- gallium mononitride, Ca–Zn complex (Ca(Ga)–Zn(Ga)), charge -1, spin 1/2, about Cs symmetry, nucleus: Ga with 4 N at 1.94 to 1.95 Å, 3.35 Å from the atom with the most spin: DD-PBE0 on HSE06 geometries (remark: the isotropic part lacks core polarization) Fermi contact term for ⁶⁹Ga -8.37 MHz, axial hyperfine coupling constant b of ⁶⁹Ga (with A∥ = a + 2b) 0.48 MHz